Simulation summary

lanthanum aluminum germanide (P6/mmm) by GGA-PBEsol -> ρ$_{0λ}$ along c 27.59 10⁻¹⁶ Ω m²
WTiS$_2$Te$_2$ (P$\bar{6}$m2), uniaxial strain ε = +1% along [11$\bar{2}$0] by HSEsol -> maximum spin magnetic moment on a single atom 0.087 Bohr magnetons
Ga$_3$IrY$_2$ (Cm) by PET-OMAD-S (machine-learned potential) -> G$_{VRH}$ 42.56 GPa, modulus of elasticity (Hill average) 111.1 GPa, Poisson's ratio (Hill) 0.305, isotropic aggregate V$_P$ 4.257 km s⁻¹, polycrystalline shear wave velocity 2.255 km s⁻¹, Debye temperature Θ$_D$ from the average sound velocity 280.5 K
PbAlMn$_2$ (I4mm), using the Mn$_2$AlGe cell parameters by r²SCAN -> density of electronic states g(E) within roughly 0.2 eV on either side of the Fermi level 0.542 states/eV per atom, average v$_F$ 2.218 10⁵ m/s